Calculated properties

Formula  Symmetry  Case  Method  Density of states within about 0.4 eV of the Fermi level [states/eV per atom]
Ti2TaNi6Pt3  Pmm2  Cu substituting for Ni (site 6 of 6), 16.7% Cu  DFT (r2SCAN)  0.775